Calculated properties

When a Zn atom (bonded to 4 O; 3.30 Å from the defect) (the higher in coupling of 2 such) at an O vacancy holding one H (charge -1; as H on metal; the missing O was bonded to 1 Ga and 3 Zn; nearest metals Ga at 1.6 Å, Zn at 1.7 Å, Zn at 2.1 Å, Zn at 2.2 Å and Zn at 3.0 Å) in amorphous Ga-Zn oxide (Ga:Zn = 1:5) is calculated with LAK on r2SCAN geometries (remark: such values missed their lab check; a learned potential made the glass; it may ionize in a larger cell; metals trap two of the electrons, and in HSE06 such forms are almost never as stable as charge +1; the sign means little, as η is near 1), the ⁶⁷Zn NQCC (C_Q) is 12.3 MHz.